crystal	space group	theory	result
ordered LaCuAl$_{2.5}$Ga$_{0.5}$	Amm2	PBEsol	density 5.319 g cm⁻³; mean nearest-neighbour (NN) spacing 2.570 Å; lattice parameter along the a axis 6.009 Å; b-axis length 5.987 Å; unit-cell edge length c 10.58 Å; avg. distance from Ga to its 4 NNs 2.614 Å
YAs$_{2}$P	Pm	r²SCAN	density 5.286 g cm⁻³; mean nearest-neighbour (NN) spacing 2.497 Å; lattice parameter along the a axis 4.001 Å; b-axis length 3.918 Å; unit-cell edge length c 5.724 Å; conventional unit cell angle β 109.2 degrees
TaZrSi$_{2}$Te$_{2}$	Imma	r2SCAN+D3(BJ)	density 7.490 g cm⁻³; mean nearest-neighbour (NN) spacing 2.697 Å; lattice parameter along the a axis 5.075 Å; b-axis length 5.078 Å; unit-cell edge length c 20.08 Å; avg. distance from Ta to its 8 NNs 2.794 Å
Ga2AlAs3	P63mc	r²SCAN	density 4.748 g cm⁻³; mean nearest-neighbour (NN) spacing 2.453 Å; lattice parameter along the a axis 3.998 Å; unit-cell edge length c 19.77 Å; mean distance d$_{avg}$ of the 4 nearest atoms from the As site 2.456 Å
ordered Na$_{0.25}$Li$_{0.75}$CuS	C2/m	HSE06	density 3.779 g cm⁻³; mean nearest-neighbour (NN) spacing 2.426 Å; lattice parameter along the a axis 15.63 Å; b-axis length 3.860 Å; unit-cell edge length c 6.841 Å; conventional unit cell angle β 114.8 degrees
ordered Cs$_{0.2}$Rb$_{0.4}$K$_{0.4}$H	C2/m	PBEsol	density 2.537 g cm⁻³; mean nearest-neighbour (NN) spacing 2.858 Å; lattice parameter along the a axis 13.71 Å; b-axis length 4.150 Å; unit-cell edge length c 10.24 Å; conventional unit cell angle β 119.6 degrees
Ca2RhNiGe2	P-4m2	r²SCAN	density 5.444 g cm⁻³; mean nearest-neighbour (NN) spacing 2.654 Å; lattice parameter along the a axis 4.169 Å; unit-cell edge length c 6.791 Å; mean distance d$_{avg}$ of the 4 nearest atoms from the Rh site 2.469 Å
Cu$_{3}$Ni	Pm$\bar{3}$m	r²SCAN	density 9.297 g cm⁻³; mean nearest-neighbour (NN) spacing 2.506 Å; lattice parameter along the a axis 3.545 Å; mean distance d$_{avg}$ of the 12 nearest atoms from the Cu site 2.506 Å